DFT results

When Al3Ba6GaGe2Si2 (P1, No. 1) is calculated with DFT (PBEsol), the E_form is -0.5 eV atom⁻¹.
We ran DFT (PBEsol) on TaRhCoZn (I-4m2) and found that its c13 is 208.9 GPa, its c33 is 311.2 GPa, its c44 is 123.1 GPa, its VRH Poisson's ratio is 0.334, its polycrystalline longitudinal sound velocity is 5.272 km s⁻¹ and its transverse sound velocity v_t of the polycrystalline aggregate is 2.630 km s⁻¹.
When the (10-10) surface of intermetallic YCu3Ga2 (P63/mmc, No. 194) (7.1 Å thick) is calculated with HSE06 hybrid DFT, the density of states within about 0.2 eV of the Fermi energy is 0.297 states/eV per atom.
When S3SeSi8 (Cm, No. 8) is calculated with BEEF-vdW, the E_form is -0.2 eV atom⁻¹.
When Ti substituting for Co in CoPt3 (Pm-3m) (25% Ti) is calculated with HSE06 hybrid DFT, the density of states within about 0.4 eV of the Fermi energy is 0.500 states/eV per atom, the spin polarization near E_F is 0.33 %, the net spin magnetisation per cell is 10.55 μB and the highest spin magnetic moment among all atomic sites is 2.534 μB.
When the (100) surface of strontium magnesium palladium silicide SrMgPdSi2 (I-4m2, No. 119) (8.5 Å thick) is calculated with mBEEF, the computed band gap is 0.0 eV.
We ran B1WC on tetragonal O3PbTi and found that its computed widest DOS gap near the Fermi level E_F is 3.120 eV and its computed energy of the lowest unoccupied state relative to the highest occupied state is 3.120 eV.
When CsHg2Se3TeTl (P1, No. 1) is calculated with r2SCAN meta-GGA, the E_form is -0.5 eV atom⁻¹.